Calculated properties

Within r²SCAN, an In atom (with a share of the trapped electrons; neighbours O at 2.13, 2.15, 2.21, 2.40 and 2.43 Å; nearest metal In at 2.84 Å; 3.62 Å from the defect) at interstitial H (charge -1; as a hydroxyl; nearest metals Zn at 2.4 Å, Zn at 2.5 Å, In at 2.6 Å, Zn at 3.0 Å and Ga at 3.4 Å) in amorphous InGaZnO4 (a-InGaZnO4) (remark: a learned potential made the glass; metals trap two of the electrons, and in HSE06 such forms are almost never as stable as charge +1) is found to have a gain ΔN_s in sphere-integrated s-state occupation, referenced to the same atom in the defect-free system of 0.09. Within r2SCAN+rVV10, a loss peak (mostly the O-H stretch of OH bonded to two Al; the higher in wavenumber of 2 such) in the infrared difference spectrum (after less before, reacting groups only, field normal to the surface, 20 cm-1 line width) of the step O-H* + SiMe2(NMe2)2 → O-SiMe2(NMe2)* + HNMe2 on hydroxylated α-Al2O3(0001), with 15.3 bridging OH per nm² (1.4 nm² cell) (remark: such values missed their lab check in r2SCAN+rVV10; the product may have lower forms) is found to have a harmonic normal-mode frequency of 3868 cm⁻¹. CH3CH(CH3)CH(CH3)CH3 adsorbed on Ru(10-15) was studied in detailed balance with unit sticking on optB88-vdW//rev-vdW-DF2 (remark: the same calculation in rev-vdW-DF2 missed its lab check on binding energies), where its log10(k_des/s⁻¹) at 200 °C equals 6.6, its log10(k_des/s⁻¹) at 300 °C equals 8.3 and its log10(k_des/s⁻¹) at 400 °C equals 9.5. CHCCCHCHC* dissociation into CCHCHC* and CHC* on Ir(211) was studied in RPBE//rev-vdW-DF2, where its activation barrier relative to the adsorbed reactant equals 1.23 eV. Within optB88-vdW//r2SCAN+rVV10, the reaction Hf(NMe2)4 → HfC8H24N4(H)* (in which the surface's O-H bond parts, with what it took from the surface in brackets; Hf(NMe2)4 = tetrakis(dimethylamido)hafnium) at a full inhibitor layer of chlorotrimethylsilane (bound by SiMe3Cl + H* → SiC3H9* + HCl; 2.5 per nm²) on amorphous HfO2 with 6.7 OH per 100 Å² of surface (simulation cell cross-section 1.19 nm²) (remark: not checked against measurements; a product has no bond to the surface, and might desorb; one patch of a glass that a learned potential made) is found to have an energy of the adsorbed products relative to the separated reactants of -1.02 eV. TiO2 in the rutile structure with Ti partially replaced by Zn and Sb (1 and 2, respectively, in 8 formula units) (lowest-energy configuration found, relaxed at zero stress, space group Imm2, ideal rutile axes a ≤ b, single domain, clamped, 0 K) was studied in GGA-PBEsol (remark: the same calculation in r2SCAN+rVV10 missed its lab check; a very soft mode makes the permittivity uncertain along one axis; functionals disagree over twofold along one direction; the cell is polar, so this may be a frozen ferroelectric's response; its symmetry isn't settled; one mode may be slightly unstable; undoped rutile TiO2 comes out much too soft), where its lower bound on the mean static permittivity equals 370, its lower bound on the static permittivity along a equals 540, its lower bound on the static permittivity along b equals 540 and its static ε_r along c equals 36.2. the first transition state in the aqueous cleavage of the Si-H bond of Si(GeH3)(SiH3)(OH)-H (a cluster model of SiGe) by OH⁻ (3 further explicit waters, etchant at 1 mol/L, associative path; at this point: Si-O forms and H transfer) was studied in ωB97M-V/SMD//B3LYP-D4, where its Wiberg bond order (WBO) of the silicon–hydrogen bond to the leaving group equals 0.93, its intrinsic atomic orbital (IAO) charge on the Si center equals 0.74 e, its intrinsic atomic orbital (IAO) charge of the departing hydrogen equals -0.14 e and its WBI of the forming Si–O bond equals 0.12. Within LAK on r2SCAN geometries, an O atom (bonded to 3 In and 1 Zn at 1.95 to 2.29 Å) in amorphous oxide with a metal composition of In:Ga:Zn = 2:1:2 (pristine structure from quench run 3) (remark: such values missed their lab check; a learned potential made the glass) is found to have a ¹⁷O quadrupole coupling constant (C_Q) of -2.26 MHz. Within optB88-vdW//r2SCAN+rVV10, the reaction O-H* + Ru(acac)2(CO)2 → O-Ru(acac)(CO)2* + Hacac (Ru(acac)2(CO)2 = bis(acetylacetonato)dicarbonylruthenium) at a full inhibitor layer of acetic acid (bound by AcOH + OH* → C2H3O2* + H2O; 3.4 per nm²) on amorphous SiO2 with 4.1 OH per 100 Å² of surface (simulation cell cross-section 1.45 nm²) (remark: not checked against measurements; crowded by its periodic images; from a constrained structure, not a true saddle; one patch of a glass that a learned potential made; other bonds change too; the slab has a lower form) is found to have a ΔE‡ (from the adsorbed state) of 2.28 eV. Within TASK, near-interfacial H_i defect in an a-Al2O3/a-SiO2 stack (distance to interface 2 = 4.9 Å, in a-Al2O3, CN(O) = 1 at q = +1, CN(Al) = 2 at q = -1) (remark: one site in one model; a metastable level in HSE06; the H stays a proton, with its electrons on the stack's own atoms; the same calculation in HSE06 missed its lab check) is found to have a +1/0 trap level above the valence band edge of amorphous Al2O3 of 4.73 eV. Within r²SCAN, a Ga atom (neighbours O at 1.80, 1.85, 1.85 and 1.93 Å; nearest metal In at 2.92 Å; 2.48 Å from the defect) at an O vacancy (charge +2; the missing O was bonded to 1 In and 2 Ga; nearest metals Ga at 2.1 Å, In at 2.4 Å, Ga at 2.5 Å, Ga at 3.2 Å and Ga at 3.4 Å) in amorphous oxide with a metal composition of In:Ga:Zn = 1:2:1 (remark: not checked against measurements; a learned potential made the glass; without the cell's charged background, about 0.2 eV higher per unit of positive charge; with the core hole its sign may differ) is found to have a Ga 1s binding energy shift without final-state effects, relative to the Ga average in the defect-free film of 0.47 eV and an initial-state Ga 1s core-level binding energy shift relative to the same atom in the defect-free structure of 0.74 eV. Within ωB97M(2)//PBE0-D3(BJ), the gas-phase reaction NbCp(CO)4 → NbCp(CO)3 + CO (remark: not checked against measurements; a ground state's spin is unsure) is found to have a ΔH_rxn at 298 K of 195.0 kJ mol⁻¹. Within r²SCAN, a Ga atom (bonded to 5 O; to 4 O without the defect; 3.81 Å from the defect) at an O vacancy holding two H (charge 0; as two H on metals; the missing O was bonded to 2 In and 1 Ga; nearest metals Ga at 1.8 Å, In at 2.1 Å, Zn at 3.0 Å, In at 3.2 Å and Zn at 3.4 Å) in amorphous oxide with a metal composition of In:Ga:Zn = 5:1:6 (remark: not checked against measurements; a learned potential made the glass; includes a lasting rearrangement of the glass; with the core hole its sign may differ) is found to have a Ga 1s binding energy shift without final-state effects, relative to the Ga average in the defect-free film of -0.20 eV and an initial-state Ga 1s core-level binding energy shift relative to the same atom in the defect-free structure of -0.40 eV. Within r2SCAN-D4//ωB97X-D3(BJ), the reaction MnI(CO)4(g) + e⁻ → MnI(CO)3⁺(g) + CO(g) + 2e⁻ (remark: not checked against measurements) is found to have a thermochemical onset at 0 K of 9.60 eV. Interstitial C in BN (F-43m) (charge +1, 1 unpaired electron, no free-carrier scattering) was studied in r2SCAN + T-matrix and Boltzmann transport (remark: this method missed its lab check on dopants that give free carriers; the defect's scattering is probably a little low; leaves out scattering by the defect's spin or reorientation), where its number density of defects degrading the 300 K lattice thermal conductivity by 10% equals 5.3e+18 cm^-3 and its number density of defects degrading the 300 K lattice thermal conductivity by 50% equals 8.5e+19 cm^-3. gaseous SnMe⁻ (triplet, anion of: methyltin) was studied in ωB97X-D3(BJ), where its Sn–C interatomic distance equals 2.254 Å. Within B3LYP-D4/C-PCM, the third transition state in the aqueous oxidation of the Si-Si bond of SiH2(OH)-SiH(SiH3)2 (a cluster model of silicon) by peracetic acid (3 further explicit waters, etchant at 1 mol/L, multistep oxidation; at this point: Si-O forms, Si-Si breaks, O-O breaks and 2 H transfers) is found to have a r(Si–Si_leaving) of 2.431 Å and an abs(ν_imag) of 426 cm⁻¹. Within ωB97M-V//PBE0-D3(BJ), the gas-phase reaction W(O)Et4 → W(O)Et3 + Et is found to have a bond strength as the dissociation enthalpy at T = 298 K of 172.2 kJ mol⁻¹, a reaction free energy at 298 K and 1 bar of 103 kJ mol⁻¹, a reaction free energy at 500 K and 1 bar of 58 kJ mol⁻¹ and a reaction free energy at 700 K and 1 bar of 13 kJ mol⁻¹. Within r²SCAN, GaN (space group P63mc) with 2.08% Sn occupancy of the Ga sites (9.2×10²⁰ Sn atoms per cm³) (non-SOC calculation, ordered array of neutral impurities, host at its undoped r2SCAN lattice constants) (remark: not checked against measurements) is found to have a number of free electrons per dopant atom of 1. Within LAK on r2SCAN geometries, an In atom (bonded to 5 O; 3.65 Å from the defect) at interstitial H (charge +1; as a hydroxyl; nearest metals Zn at 2.7 Å, In at 2.7 Å, In at 2.9 Å, Zn at 3.0 Å and In at 3.2 Å) in amorphous indium zinc oxide with an atomic In:Zn ratio of 2:1 (remark: such values missed their lab check, which had only other elements; a learned potential made the glass) is found to have a ¹¹⁵In quadrupolar coupling constant C_Q of 205 MHz. Within HSE, polar orthorhombic Hf0.5Zr0.5O2 with Ce substituting for 9.38% of the cations (zero pressure, one Zr15Hf14Ce3O64 SQS) (remark: not checked against measurements) is found to have a computed bandgap (counting any defect levels) of 4.07 eV. Within optB88-vdW//rev-vdW-DF2, CH3CCH3 adsorbed on Si-terminated tetragonal WSi2(112) (remark: the same calculation in rev-vdW-DF2 missed its lab check) is found to have an E_f (vs. CH4(g), H2(g)) of 1.81 eV. The reaction BH* → B* + H* (decomposition of an adsorbed fragment; the group's H moves to a surface Si atom that is bonded to its site) bridging neighbouring atoms of two dimers in one row (Si and Si) on Si(001)-(2×1), bare except at the reaction site (periodic surface cell, 2.36 nm²) was studied in r2SCAN+rVV10 (remark: this method missed its lab check on barriers; a higher saddle may lie on the way; a spin crossing wasn't calculated; a state with two lone dangling bonds may have a lower, spin-polarized form; its electronic state is in doubt; the surface rearranged as it relaxed), where its activation energy equals 2.03 eV and its reverse barrier height E_b,rev equals 1.58 eV. Within r2SCAN with HSE06 band edges, the point defect Sn_Pb in orthorhombic PZO (site 4g, CN = 4 (O), d_avg = 2.50 Å) (remark: a charge may not be stable; the carriers may be the host's own; the host's gap is unsure; the carriers probably lie mostly on the host's atoms) is found to have a charge-state transition level (0/2-) referenced to the VBM of 3.72 eV and a charge-state transition level (0/2-) under the CBM of 0.13 eV.